Zn4S3Te (Amm2) was studied in r2SCAN+D3(BJ)+SOC, where its volume equals 21.3 Å³/atom. Within GGA-PBEsol, tetragonal GaIn₃Sb₄ (P4̄m2, #115) is found to have a softest optical mode frequency at q = 0 (negative if unstable) of 34.49 cm^-1, an isotropic average of the lattice thermal conductivity tensor at 300 K of 9.743 W/mK, a lattice contribution to the thermal conductivity normal to the c axis at 300 K of 10.20 W/mK, a c-axis κ_lat at 300 K of 8.829 W/mK and a direction-averaged lattice contribution to the thermal conductivity at 300 K with every element isotopically pure of 9.810 W/mK. tetragonal Pd₂Ti (I4/mmm, #139) (+2% [100] uniaxial strain) was studied in GGA-PBEsol (remark: doubtful), where its elastic strain energy equals -4.656 meV per atom. orthorhombic AgPS (Pnma, #62) (+2.4% (001) biaxial strain, out-of-plane dimension fixed) was studied in PET-OMAD-S (machine-learned potential) (remark: without LO-TO splitting), where its highest optical phonon frequency at Γ equals 487 cm^-1. trigonal Pd₂LaBaP₂ (P3̄m1, #164) was studied in PET-OMat-S (machine-learned potential), where its ΔEf equals -1.15 eV/atom. Within GGA-PBEsol, tetragonal TiZr₂In (P4/mmm, #123) is found to have a ΔEf of -0.18 eV/atom. InAl3AsPSb2 (Cm) was studied in PET-MAD-S 1.6 (machine-learned potential), where its volume equals 26.7 Å³/atom. tetragonal InAlIr₆V₄ (I4/mmm, #139) was studied in GGA-PBEsol, where its density of states within about 0.4 eV of the Fermi energy equals 0.833 states/eV per atom, its Voigt–Reuss–Hill shear modulus equals 124.5 GPa, its Young's modulus E in the Hill approximation equals 323.0 GPa, its max. Γ phonon freq. (computed cell) equals 315.0 cm^-1, its Voigt-Reuss-Hill Poisson ratio ν_VRH equals 0.297 and its polycrystalline longitudinal sound velocity equals 5.397 km s⁻¹. cubic MgRh₂Li (Fm3̄m, #225) was studied in PET-OMat-S (machine-learned potential), where its softest optical mode frequency at q = 0 (negative if unstable) equals 90.16 cm^-1. trigonal Cr₂VSiC₄ (P3m1, #156) was studied in r²SCAN, where its volume equals 10.4 Å³/atom. TiGe (P21/m) was studied in r2SCAN+SOC, where its calculated E_gap equals 0.00 eV. Within r2SCAN-L, tetragonal Al₂InZr (P4/mmm, #123) is found to have a volume of 18.7 Å³/atom. Within optB88-vdW, LaPtSi (Fdd2) is found to have a calculated E_gap of 0.00 eV. As measured, LaPtSi (tI12, I41md) has a band gap of 0 eV (a metal, no gap). Within DFT-LDA, orthorhombic aluminum arsenate (Cmcm, #63) is found to have a me* of 0.39 m0. Within HSE, trigonal VHf₃Ta₂C₃ (P3m1, #156) is found to have a density of states within about 0.2 eV of the Fermi energy of 0.546 states/eV per atom. Within HSE, rhombohedral Zn₃CdMgSe₅ (R3m, #160) is found to have a calculated lowest direct bandgap of 2.120 eV. Within r²SCAN, Ru3Cu2Al5 (P4/mmm) is found to have an electron-phonon resistivity at 300 K of 12.0 μΩ·cm. orthorhombic Cs₂P₂SO₅ (Imm2, #44) ((001) in-plane biaxial strain of +2%) was studied in r²SCAN, where its calculated lowest direct bandgap equals 4.734 eV. Within GGA-PBEsol, TiTaSi2 (Pmc21) (remark: without LO-TO splitting) is found to have a highest optical phonon frequency at Γ of 462 cm^-1. Within HSE, MnAlF5 (Immm) (+1.6% biaxial strain in the (100) plane) is found to have a longest F bond length in the first coordination shell of 2.061 Å and an ε⊥ (normal to the (100) plane) of -0.735 %. Within SOGGA11, trigonal bismuth oxysulfide (P3̄m1, #164) ((0001) in-plane biaxial strain of -2%) is found to have a volume of 18.0 Å³/atom. orthorhombic PtRuMoTa (Pmmm, #47) was studied in WC, where its volume equals 15.2 Å³/atom. tetragonal GaZnTiHf (I4̄m2, #119) was studied in HSE03+SOC, where its density of states within about 0.2 eV of the Fermi energy equals 0.641 states/eV per atom and its average Fermi velocity equals 3.649 10⁵ m/s. Within HSE, monoclinic Na₂KGd₃S₆ (C2/m, #12) is found to have a ΔEf of -2.01 eV/atom.